ordered LaI0.5Cl0.5O3 (space group P21212), element: I by r2SCAN, harmonic → RMS displacement of I along one axis at 298 K (r2SCAN) 0.067 Å